Computed values

Task: estimate the CCSD(T)//ωB97X-D3(BJ) result for gaseous TiF2(OH) (name: difluoro(hydroxo)titanium) (remark: not checked against measurements).
Answer: adiabatic ionisation energy 8.64 eV and vertical electron affinity (VEA) 0.60 eV

Task: estimate the ωB97M-V//ωB97X-D3(BJ) result for gaseous AuCl2 (name: gold dichloride) (remark: not checked against measurements; a ground state's spin is unsure).
Answer: adiabatic ionisation energy 10.83 eV

Q: What does PBE0-D3(BJ)//ωB97X-D3(BJ) give for gaseous BClI2 (name: chlorodiiodoborane) (remark: not checked against measurements)?
A: The adiabatic ionization energy (rearranged cation) is 9.21 eV, the vertical electron affinity (VEA) is 0.74 eV, the AEA is 1.17 eV and the anion VDE is 2.02 eV.

Task: estimate the CCSD(T)//ωB97X-D3(BJ) result for gaseous Te(NH2)(NEtMe) (name: amido(ethylmethylamido)tellurium) (remark: not checked against measurements; the ion is at best metastable).
Answer: adiabatic ionisation energy 7.18 eV

Task: estimate the r2SCAN-D4//ωB97X-D3(BJ) result for gaseous SnCl2(OiPr) (name: dichloro(isopropoxo)tin) (remark: not checked against measurements; the ion is at best metastable).
Answer: adiabatic ionisation energy 8.15 eV

Task: estimate the r2SCAN-D4//ωB97X-D3(BJ) result for gaseous WCl3 (name: tungsten trichloride) (remark: not checked against measurements; a ground state's spin is unsure).
Answer: adiabatic ionisation energy 8.07 eV

Task: estimate the ωB97M-V//ωB97X-D3(BJ) result for gaseous TiCl3(NSi2H6) (name: trichloro(disilylamido)titanium) (remark: not checked against measurements; the ion is at best metastable).
Answer: adiabatic ionisation energy 9.59 eV

Q: What does ωB97M-V//ωB97X-D3(BJ) give for gaseous SnCl2(OPh) (name: dichloro(phenoxo)tin) (remark: not checked against measurements)?
A: The adiabatic ionization energy (rearranged cation) is 7.51 eV.

Q: What does B2GP-PLYP-D3(BJ)//ωB97X-D3(BJ) give for gaseous AlH(OH)2 (name: hydridodihydroxoaluminium) (remark: not checked against measurements; a structure keeps a stray imaginary mode)?
A: The adiabatic ionisation energy is 10.67 eV.

Task: estimate the ωB97M-V//ωB97X-D3(BJ) result for gaseous CH3NCH (remark: not checked against measurements).
Answer: adiabatic ionisation energy 6.25 eV

Task: estimate the r2SCAN-D4//ωB97X-D3(BJ) result for gaseous CH2F2 (name: difluoromethane).
Answer: adiabatic ionisation energy 12.08 eV

Task: estimate the ωB97M-V//ωB97X-D3(BJ) result for gaseous TaCl4(NMe3) (name: tetrachloro(trimethylamine)tantalum) (remark: not checked against measurements).
Answer: adiabatic ionisation energy 6.68 eV

Q: What does ωB97M-V//ωB97X-D3(BJ) give for gaseous ReO3 (name: rhenium trioxide) (remark: not checked against measurements)?
A: The adiabatic ionisation energy is 10.75 eV, the vertical electron affinity (VEA) is 3.38 eV, the AEA is 3.61 eV and the anion VDE is 3.77 eV.

Q: What does ωB97M-V//ωB97X-D3(BJ) give for gaseous ScCl2(NCMe) (name: (acetonitrile)dichloroscandium) (remark: not checked against measurements)?
A: The adiabatic ionisation energy is 6.02 eV.

Task: estimate the PBE0-D3(BJ)//ωB97X-D3(BJ) result for gaseous GeFCl3 (name: trichlorofluorogermane) (remark: not checked against measurements).
Answer: adiabatic ionisation energy 11.48 eV, vertical electron affinity (VEA) 0.60 eV, AEA 1.96 eV and anion VDE 3.61 eV

Task: estimate the ωB97M-V//ωB97X-D3(BJ) result for gaseous SbHI (name: hydridoiodoantimony) (remark: not checked against measurements).
Answer: adiabatic ionisation energy 8.16 eV

Task: estimate the B2GP-PLYP-D3(BJ)//ωB97X-D3(BJ) result for gaseous ZrCl3(NMe2) (name: trichloro(dimethylamido)zirconium) (remark: not checked against measurements; a structure keeps a stray imaginary mode).
Answer: adiabatic ionisation energy 8.59 eV

Task: estimate the B2GP-PLYP-D3(BJ)//ωB97X-D3(BJ) result for gaseous Mn(MeCp)(CO)3 (name: tricarbonyl(methylcyclopentadienyl)manganese) (remark: this method's mean absolute error is over its lab check's limit; the double hybrid and the other functionals disagree).
Answer: adiabatic ionisation energy 8.63 eV

Q: What does B2GP-PLYP-D3(BJ)//ωB97X-D3(BJ) give for gaseous Mn(EtCp)2 (name: bis(ethylcyclopentadienyl)manganese) (remark: this method's mean absolute error is over its lab check's limit; a ground state's spin is unsure)?
A: The adiabatic ionisation energy is 5.51 eV.

Q: What does CCSD(T)//ωB97X-D3(BJ) give for gaseous GaCl2(NH2) (name: amidodichlorogallium) (remark: not checked against measurements)?
A: The adiabatic ionisation energy is 9.88 eV, the AEA is 1.09 eV and the anion VDE is 2.68 eV.

Q: What does ωB97M-V//ωB97X-D3(BJ) give for gaseous As(NCO)2 (name: bis(isocyanato)arsenic) (remark: not checked against measurements)?
A: The adiabatic ionisation energy is 8.04 eV.

Task: estimate the ωB97M-V//ωB97X-D3(BJ) result for gaseous WF2(OH) (name: difluoro(hydroxo)tungsten) (remark: not checked against measurements; a ground state's spin is unsure; spin-contaminated).
Answer: adiabatic ionisation energy 7.57 eV

Task: estimate the r2SCAN-D4//ωB97X-D3(BJ) result for gaseous CoBr2 (name: cobalt dibromide) (remark: not checked against measurements; a ground state's spin is unsure).
Answer: adiabatic ionisation energy 9.53 eV

Task: estimate the B2GP-PLYP-D3(BJ)//ωB97X-D3(BJ) result for gaseous PFBr2 (name: dibromofluorophosphine) (remark: not checked against measurements).
Answer: adiabatic ionisation energy 9.69 eV, AEA 1.50 eV and anion VDE 3.69 eV

Q: What does PBE0-D3(BJ)//ωB97X-D3(BJ) give for gaseous Ir(CO)2 (name: dicarbonyliridium) (remark: not checked against measurements; a ground state's spin is unsure; the ion may have a lower form)?
A: The adiabatic ionisation energy is 8.45 eV.

Q: What does PBE0-D3(BJ)//ωB97X-D3(BJ) give for gaseous GeCl3I (name: trichloroiodogermane) (remark: not checked against measurements)?
A: The adiabatic ionisation energy is 9.80 eV and the AEA is 2.32 eV.

Q: What does ωB97M-V//ωB97X-D3(BJ) give for gaseous CH3CH2CH2CH2CH2CH2CH2CH2S (remark: not checked against measurements)?
A: The adiabatic ionization energy (rearranged cation) is 6.54 eV.

Task: estimate the ωB97M-V//ωB97X-D3(BJ) result for gaseous AlMe2(CO) (name: carbonyldimethylaluminium) (remark: not checked against measurements).
Answer: adiabatic ionisation energy 6.14 eV

Q: What does r2SCAN-D4//ωB97X-D3(BJ) give for gaseous Sn(CH2SiMe3)Cl3 (name: trichloro(trimethylsilylmethyl)tin) (remark: not checked against measurements; the ion is at best metastable)?
A: The adiabatic ionisation energy is 9.26 eV.

Task: estimate the PBE0-D3(BJ)//ωB97X-D3(BJ) result for gaseous Al(NEt2) (name: (diethylamido)aluminium) (remark: not checked against measurements).
Answer: adiabatic ionisation energy 7.47 eV

Q: What does ωB97M-V//ωB97X-D3(BJ) give for gaseous OsF6 (name: osmium hexafluoride) (remark: not checked against measurements)?
A: The adiabatic ionisation energy is 12.52 eV, the vertical electron affinity (VEA) is 5.34 eV and the AEA is 5.63 eV.

Task: estimate the PBE0-D3(BJ)//ωB97X-D3(BJ) result for gaseous Mo(CO)(CNMe) (name: carbonyl(methyl isocyanide)molybdenum) (remark: not checked against measurements; a ground state's spin is unsure).
Answer: adiabatic ionisation energy 5.82 eV, vertical electron affinity (VEA) 0.71 eV and AEA 1.07 eV